First-principles data

OFR2 gives ThRh3 (space group Pm-3m) a magnetization M of 0.0 Bohr magnetons per atom.
r²SCAN+U predicts that calcite-type iron borate (remark: in its own antiferromagnetic order) has a magnetization M of 0.0 Bohr magnetons per atom.
PBE0 gives corundum-type Co4Nb2O9 (remark: in its own antiferromagnetic order) a magnetization M of 0.0 Bohr magnetons per atom.
B3LYP predicts that olivine cobalt orthosilicate has a magnetization M of 0.2 Bohr magnetons per atom.
optB88-vdW gives perovskite europium manganite a magnetization M of 0.6 Bohr magnetons per atom.
r²SCANh predicts that hcp scandium (space group P6_3/mmc, no. 194) has a magnetization M of 0.8 Bohr magnetons per atom.
r²SCAN0 predicts that orthorhombic Ba4Ru3O10 (space group Cmce, no. 64) has a magnetization M of 0.0 Bohr magnetons per atom.
optB86b-vdW gives monoclinic CoPS3 (cobalt phosphorus trisulfide) (space group C2/m, no. 12) a magnetization M of 0.0 Bohr magnetons per atom.